- Mg2RhAu [P4/mmm]: DFT (r2SCAN) bulk modulus B 114 GPa
- Ba4Tb2Cd3S10 [Cmc21]: r²SCAN+rVV10 bulk modulus B 52 GPa